DFT results

LDA gives the neutral point defect Zn$_{\mathrm{i}}$ in ZnGePAs (No. 160) (28-atom supercell, elemental reference states) (remark: doubtful: it includes the strain energy of another functional's geometry) a formation energy of 0.45 eV.

SevenNet-0+D3(BJ) (machine-learned potential) predicts that ordered K$_{0.75}$Rb$_{0.25}$NaTe (No. 215) has a shear modulus (Hill average) of 3.13 GPa, a Young's modulus (Hill average) of 8.78 GPa, a highest zone-centre vibration of the computed cell of 149.2 cm⁻¹, an energy of mixing from RbNaTe and KNaTe in the F-43m structure of 0.567 meV/atom, a Poisson's ratio (Hill average) of 0.405 and a longitudinal speed of sound in a polycrystal of 2.607 km/s.

HSEsol predicts that an isolated sheet of CrTiS$_{4}$ (No. 10) (1 ML) (remark: doubtful: this k-mesh is coarse for a metal) has a work function of 6.64 eV.

HSE06@PBE gives TaSbO5 (Amm2) a calculated widest gap near the Fermi level of 3.014 eV and a calculated gap between filled and empty levels of 3.014 eV.

GGA-PBEsol predicts that Hf2ZrSnO8 (Immm) has a mean distance from Zr to its 6 nearest neighbours of 2.097 Å.

GGA-PBEsol predicts that WTiN$_{2}$ (No. 187) has a density of states within about 0.2 eV of the Fermi level of 0.223 states/eV per atom and a mean Fermi velocity of 2.429 10⁵ m/s.

PET-OMat-S (machine-learned potential) gives perovskite yttrium chromite (remark: not the ground state) a volume of 11.4 Å³ per atom.

GGA-PBEsol predicts that the neutral point defect V$_{\mathrm{Sb}}$ (3-fold site) in a sheet of Sb$_{2}$STe$_{2}$ (35 atoms/cell) has a height between the outermost atoms of 7.323 Å, a mean outward shift of the defect site's first shell of neighbours of 0.580 Å and a largest shift of a host atom of 0.611 Å.

GGA-PBE gives Cd$_{2}$PbS$_{3}$(100) surface (No. 44) (4.2-Å-thick slab) an ionization potential of 5.54 eV.

rev-vdW-DF2 gives TaNbW2SeS7 (Pm) a density of states within about 0.4 eV of the Fermi level of 0.345 states/eV per atom.

SevenNet-l3i5 (machine-learned potential) gives PdCo$_{3}$Si$_{4}$ (No. 146) a bulk modulus of 216 GPa.

LDA+U predicts that the point defect Ag$_{\mathrm{Hf}}$ in Hf$_{2}$TiO$_{6}$ (No. 21) (dopant: Ag, 25%) has a net spin moment of the cell of 1 μB and a largest spin moment on one atom of 0.238 μB.